Na₂PtC₂ (P3̄m1), calculated at 600 K by r²SCAN → median mean free path of heat-carrying phonons 17 nm, median v_g of heat-carrying phonons 5.7 km/s, median phonon scattering time for heat-carrying modes 2.4 ps
AuCrSe₄ (P2/m), calculated at 300 K by r²SCAN → median mean free path of heat-carrying phonons 63 nm, median v_g of heat-carrying phonons 1.8 km/s, median phonon scattering time for heat-carrying modes 34 ps